Calculated properties

## Os [P6_3/mmc], iridium diffusion via vacancies, on Os's site, paired with a vacancy of Os
DFT (r2SCAN) results
QTAIM charge of Ir in the ground-state configuration: -0.34 e
μ(Ir) in the lowest-energy state: 0 Bohr magnetons
relaxation volume Ω_rel of the lowest-energy state: -4.0 Å^3
d_min(Ir-Os) in the lowest-energy configuration: 2.67 Å

## reaction AlH3(N(CH3)3)* → AlH2(N(CH3)3)* + H* on Al/Ir-terminated IrAl(110) precovered with 2.9 PF3 per nm², 1.02 nm² cell
r2SCAN+rVV10//rev-vdW-DF2 results
remark: the same calculation in rev-vdW-DF2 missed its lab check on clean surfaces' barriers; a bond is so stretched that an adsorbate may be little more than its pieces; it may split as it lands
forward activation barrier from the adsorbed reactant: 0.16 eV

## gaseous Zr(CH2SiMe3)Cl3, name: trichloro(trimethylsilylmethyl)zirconium
binary-encounter-Bethe (BEB) theory on G0W0 levels//ωB97X-D3(BJ) results
remark: not checked against measurements
total electron-impact ionization cross section at the peak: 30.5 Å²
E(σ_max) for electron-impact ionization: 69 eV

## monoclinic ZrO2 [P2_1/c], zirconium-site yttrium neighboring zirconium-site magnesium, charge -1, atom: Y with 7 O at 2.18 to 2.86 Å, part of the defect
HSE06 ΔSCF on r2SCAN geometries results
remark: such values missed their lab check, which had only other elements
Y 3d core-level shift with respect to Y_Zr in the -1 charge state: 0.32 eV

## wurtzite AlN [P6_3mc], nitrogen-site antimony, net spin 0 μB at charge 0 and 1 μB at charge -1
DD-r2SCAN results
remark: such values missed their lab check
lattice relaxation energy in charge state 0, starting from the relaxed structure of charge state -1: 1.41 eV
Huang–Rhys factor S for relaxation in charge state 0 from the geometry of charge state -1: 30
ħω_eff, charge state q = 0, along the 0/-1 configuration coordinate: 43 meV
ħω_eff, charge state q = -1, along the 0/-1 configuration coordinate: 45 meV
luminescence band width at 0 K for capture of a hole by the defect with charge -1: 0.64 eV

## α-Ga2O3 [R-3c], interstitial Al, charge +3, no free-carrier scattering, averaged over directions
PBEsol (partly with r2SCAN force constants) + T-matrix and Boltzmann transport results
remark: the same calculation in r2SCAN missed its lab check on dopants that give free carriers; the defect's scattering is probably a little low
defect concentration giving ΔκL/κL,0 = −10% at 300 K: 2.6e+19 per cm³
defect concentration giving ΔκL/κL,0 = −50% at 300 K: 4.6e+20 per cm³

## hydroxylated (0001) surface of α-quartz SiO2 with 9.7 geminal Si-OH groups per nm², etch step (*O)SiF3 + ClF3(g) → *OClF2 + SiF4(g) (ClF3 breaking the last Si-O back bond; once the site has reacted with 1 HF), 1.44 nm² cell
r2SCAN+rVV10 results
calculated pre-reaction bandgap of the thin slab with surface states: 6.26 eV
calculated band gap Eg of the thin slab after reaction (surface states included, any gas-phase product removed): 3.13 eV

## amorphous mixed oxide of indium, gallium and zinc in the atomic proportions 3:1:1, O atom (of a hydroxyl; neighbours Zn at 2.05 Å (which has 5 O), In at 2.21 Å (5 O), In at 2.50 Å (7 O); H at 0.979 Å; 0.98 Å from the defect) at interstitial H (charge -1; as a hydroxyl; nearest metals Zn at 2.6 Å, In at 2.9 Å, In at 2.9 Å, Ga at 3.0 Å and In at 3.1 Å)
LAK on r2SCAN geometries results
remark: such values missed their lab check; a learned potential made the glass; it may ionize in a larger cell; metals trap two of the electrons, and in HSE06 such forms are almost never as stable as charge +1
oxygen-17 quadrupolar coupling C_Q: -5.69 MHz
EFG asymmetry parameter η: 0.35

## Ga-Zn-O in the amorphous phase (Ga:Zn at. ratio 5:1), O atom (neighbours Ga at 1.83 Å (which has 4 O), Ga at 1.87 Å (5 O), Ga at 1.88 Å (4 O)), defect-free, quenched sample 4, 1 eV broadening, energy scale calibrated to ZnO's measured peak
r2SCAN with a full core hole results
remark: such values missed their lab check; a learned potential made the glass
O K-edge absorption onset at a cross section of 0.25 Mb: 533.39 eV
intensity-weighted mean energy of the O K-edge absorption (528–548 eV): 538.89 eV
photon energy of the 1st of 2 absorption maxima at the oxygen K edge: 536.1 eV
O K-edge absorption peak energy (2nd of 2 peaks): 538.5 eV

## adsorbate-free Ir(111), band of the Mo-O stretch of O bonded to Ir and Mo (one mode per cell) at the reacting site after the step MoO2Cl2 → MoOCl2* + O*, 1.0 nm² cell
r2SCAN+rVV10 results
remark: the product may have lower forms
mean bond distance of the stretching bonds: 1.742 Å
Cartesian harmonic force constant k coupling the two atoms along their bond: 33.8 eV/Å²

## 4H-SiC, titanium interstitial, 4H polytype, charge +2, 2 unpaired electrons, no free-carrier scattering, 1e20 defects/cm³
HSE06 (partly with r2SCAN force constants) + T-matrix and Boltzmann transport results
remark: the same calculation in r2SCAN missed its lab check on dopants that give free carriers; the defect's scattering is probably a little low; leaves out scattering by the defect's spin or reorientation; from a small supercell, whose images affect the defect strongly
300 K lattice thermal conductivity k⊥c: 244 W/(m·K)
c-axis lattice thermal conductivity κL at 300 K: 207 W/(m·K)

## adsorbate-free W(110), surface W atom (bonded to 10 W, and to Cl and Al of the adsorbate; 0.1 Å above the adsorbate-free surface's top heavy atom) beside intact adsorbed AlMe2Cl, coverage 0.88 per nm²
RPBE ΔSCF on r2SCAN+rVV10 geometries results
remark: its lab check passed, but had no case like this; at best metastable, as a reacted form is lower
binding energy of the W 4f7/2 photoemission line (zero at the Fermi level, calibrated using one measured line): 31.34 eV
EB(W 4f7/2) − EB(substrate W 4f7/2): -0.05 eV

## anatase TiO2(001) − 3.1 O/nm² + 3.1 S/nm² (exchange on the bare surface), 1.28 nm² cell
r2SCAN+rVV10 results
remark: from a provisional projection; the starting surface has a lower form
mean S-Ti ICOHP for added S bonded to 2 Ti: -4.08 eV
ICOBI_avg (S–Ti) for added S with 2 S–Ti bonds: 0.97

## Pd/Cu(111) (single adatom, B step, triangular microfacet)
transition-state theory on r2SCAN+rVV10 results
remark: this method missed its lab check on barriers
k_hop,down per path (T = 25 °C): 0.11 s⁻¹
k_hop,down per path (T = 100 °C): 45 s⁻¹
k_hop,down per path (T = 250 °C): 43000 s⁻¹
k_hop,down per path (T = 400 °C): 1.9e+06 s⁻¹

## Ge(111):H with one H on every atop site, band of the symmetric C-H stretch of CH3 bonded to Si (3 modes per cell) at the reacting site after the step Ge-H* + SiMe3(NMe2) → Ge-SiMe3* + HNMe2, 1.2 nm² cell
rev-vdW-DF2 results
remark: the product may have lower forms
intensity-weighted mean harmonic frequency: 2928 cm-1

## H_i in a-InGaSnZnO (In:Ga:Sn:Zn = 2:1:1:2), 145-atom sample no. 3, Fermi level at the conduction band minimum, against ½H2
hybrid DFT (HSE06) results
remark: a learned potential made the glass; not checked against measurements
E_f at the most stable site (q = +1): -0.97 eV
lowest formation energy over sites at charge -1, considering only hydride configurations at -1: 0.53 eV

## (-111) facet of monoclinic HfO2 hydroxylated to 2.3 terminal and 2.3 bridging OH sites per nm², band of the bend of OH bonded to two Hf (the 5th highest in wavenumber of 6 such; one mode per cell) at the reacting site after the step O-H* + TaCl5 → O-TaCl4* + HCl, 1.3 nm² cell
DFT (PBEsol) results
remark: not checked against measurements; the product may have lower forms; less sure, as it couples to atoms that were held
infrared intensity I⊥ (per cell, field perpendicular to the surface plane): 13 km/mol

## In-Zn-O in the amorphous phase (In:Zn at. ratio 1:3), Zn atom (bonded to 4 O and 1 H; to 5 O without the defect; 2.13 Å from the defect) at an O vacancy holding two H (charge 0; as two H on metals; the missing O was bonded to 1 In and 3 Zn; nearest metals In at 2.0 Å, Zn at 2.1 Å, Zn at 2.1 Å, Zn at 2.3 Å and In at 3.3 Å)
LAK on r2SCAN geometries results
remark: such values missed their lab check; a learned potential made the glass
⁶⁷Zn quadrupolar coupling constant C_Q: -19.5 MHz

## bcc Mo Σ5 (210)[001] symmetrical tilt grain boundary with Ca impurity, one solute atom per 0.89 nm²
RPBE results
remark: the same calculation in r2SCAN missed its lab check
ΔE_seg for the most stable segregation site, bulk Mo substitutional reference (negative = attractive): -1.43 eV

## gas-phase ligand exchange Al(CH3CH(CH3)O)(CH3)2 + In(CH3)3 → Al(CH3)3 + In(CH3CH(CH3)O)(CH3)2
collision-limit rate theory on PBE0-D3(BJ)//ωB97X-D3(BJ) results
remark: not checked against measurements; no saddle was found, and the real rate may be far lower
upper bound on log10(k∞/cm³ molecule⁻¹ s⁻¹) at 100 °C: -20.7
upper bound on log10(k∞/cm³ molecule⁻¹ s⁻¹) at 200 °C: -18.4
upper bound on log10(k∞/cm³ molecule⁻¹ s⁻¹) at 300 °C: -17.0
upper bound on log10(k∞/cm³ molecule⁻¹ s⁻¹) at 400 °C: -15.9

## amorphous SiOₓ with x = 1.75 (modelled as Si40O70), reaction Si-O + HBr → Si-Br + H-O of one molecule with one Si-O bond, at one 1.63 Å bond picked for a low transition state, with the attacked Si bonded to 3 O and 1 Si, and the leaving O to 2 Si at an angle of 129° to the bond
rev-vdW-DF2 on r2SCAN+rVV10 geometries results
remark: barely checked against measurements; the glass is a bond-switching model; probably about 0.2 eV too low, to judge by coupled cluster on molecules; the highest of 2 saddles
relative TS energy ΔETS (w.r.t. the gas-phase reactant and guest-free glass): 0.66 eV
ΔE‡ relative to the molecule's lowest minimum beside the bond: 1.02 eV

## amorphous In-Ga oxide (In:Ga = 1:5), O atom (bonded to 3 Ga at 1.83 to 1.95 Å) (the 2nd highest in coupling of 3 such), defect-free, quenched sample 7
r2SCAN with semicore states results
remark: such values missed their lab check; a learned potential made the glass
oxygen-17 quadrupolar coupling C_Q: 5.64 MHz

## Ge-H oxidation of the Ge model cluster Ge(GeH3)3-H by ClO⁻(aq), 3 further explicit waters, etchant at 1 mol/L, one-step oxidation
ωB97M-V/C-PCM//B3LYP-D4 results
remark: this method missed its lab check; the change with temperature is unreliable; B3LYP-D4 and ωB97M-V disagree, so the saddle may be misplaced; only the oxidant's O transfer was searched, and its Cl transfer may be much faster; ωB97M-V's barriers for Ge and SiGe are far above those from measured etch rates
log10 of the reaction rate per bond in 1/s from the Eyring equation at 80 °C with 1 M etchant: -5.5

## aqueous [TeOF(OH)4]⁻/[TeOF(OH)2]⁻ redox couple (reduction consumes 2 H⁺ and 2 e⁻ and releases 2 H2O)
PBE0-D3(BJ)/SMD//B3LYP-D4 with no outer waters results
remark: the same calculation in ωB97M-V/SMD missed its lab check; the method's mean absolute error on like measurements is 0.38 V
standard electrode potential vs SHE: 1.06 V

## bare Cu2O (111) substrate, surface Cu atom (bonded to O, and to N of the adsorbate; 0.3 Å below the adsorbate-free surface's top heavy atom) beside intact adsorbed SiMe3(NMe2), coverage 0.81 per nm²
HSE06 ΔSCF on r2SCAN+rVV10 geometries results
remark: its lab check passed, but had no case like this; another termination may be more stable; the surface is metastable, as it has a lower form; its calibration, in a metal, may not carry over; less sure for a transition metal in a compound
Cu 2p3/2 BE (vs. E_vac of the adsorbate-free surface, one-point calibration to experiment): 937.81 eV

## reaction CH3* → CH2* + H* on Si-terminated TaSi2(10-12) precovered with 7.9 CH3 per nm², 1.53 nm² cell
rev-vdW-DF2 results
remark: this method missed its lab check on clean surfaces' barriers; the layer has a lower arrangement that the search missed; the surface itself rearranges; the layer rearranges into a higher form than its reference, and a lower one may exist
change in apparent activation energy relative to the clean surface, both measured from the gas phase: 0.70 eV

## single platinum adatom supported on monolayer PtSe2 in the 1T phase
r2SCAN+rVV10 results
closest Se separation at the energetically most favourable adsorption site: 2.46 Å
adsorption height at the most stable site, measured from the clean surface's topmost atom: 1.30 Å
q_Bader at the most stable adsorption site: -0.05 e
absolute value of the Hirshfeld-projected spin moment on the adatom, most stable site: 0.00 Bohr magnetons

## cubic InP [F-43m], calcium diffusing interstitially, path: the lowest for long-range travel, charge +2
DFT (r2SCAN) results
remark: a rival form or path lies close; this method missed its lab check
Em(ΔV/V0 = -1.5%, hydrostatic strain): 1.369 eV
Em(ΔV/V0 = +1.5%, hydrostatic strain): 1.331 eV
Em at -2% biaxial (001) in-plane strain, most favourable orientation: 1.360 eV
Em at +2% biaxial (001) in-plane strain, most favourable orientation: 1.315 eV
minimum hopping barrier among orientations at ε = -1% under uniaxial stress σ ∥ [110]: 1.318 eV
minimum hopping barrier among orientations at ε = +1% under uniaxial stress σ ∥ [110]: 1.308 eV

## aqueous cleavage of the Al-O bond of Al(OH)2(H2O)-OSi(OH)3 (a cluster model of a silicate of Al) by acetic acid, 3 further explicit waters, etchant at 1 mol/L, an alternative to the lowest path found, a path on which the metal first binds the new group
ωB97M-V/SMD//B3LYP-D4 results
remark: this method missed its lab check; the metal has fewer neighbors than in many solids, so may react far more easily than its film; the metal may hold too few waters; ωB97M-V's barriers on metals are below measured ones; forms with a further bridge, which can be much lower, were left out
Gibbs free energy barrier at 25 °C (largest rise from the reactants or any preceding minimum): 44.9 kJ/mol

## rutile SnO2, tin-site cadmium, charge -1, spin 1/2, about C2h symmetry, nucleus: Cd with 6 O at 2.15 to 2.23 Å, part of the defect, 2.15 Å from the atom with the most spin
r2SCAN on HSE06 geometries results
net unpaired spin inside the atomic Voronoi polyhedron: 0.144 electrons

## amorphous mixed oxide of indium, gallium and zinc in the atomic proportions 2:3:1, O atom (bonded to 1 In and 2 Ga; 3.24 Å from the defect) at an O vacancy (charge 0; the missing O was bonded to 1 In, 1 Ga and 1 Zn; nearest metals In at 1.8 Å, Ga at 2.0 Å, Zn at 2.2 Å, In at 3.3 Å and In at 3.5 Å)
DFT (r2SCAN) results
remark: not checked against measurements; a learned potential made the glass; includes a lasting rearrangement of the glass; with the core hole its sign may differ
O 1s XPS binding energy shift (initial-state approximation) referenced to the mean of all O sites in the defect-free film: 0.17 eV
initial-state contribution to the O 1s binding energy shift, referenced to the same atom with no defect present: 0.00 eV

## AlCl3* → AlCl2* + Cl* on Al3Sc(111) (Al/Sc-terminated) with 2.5 nm⁻² of preadsorbed acetylacetonate, 2.03 nm² cell, acac: acetylacetonate
rev-vdW-DF2 results
remark: this method missed its lab check on clean surfaces' barriers; the barrier may be too high, as the path starts above the reactants' lowest state
ETS relative to the gas-phase reactant: -1.32 eV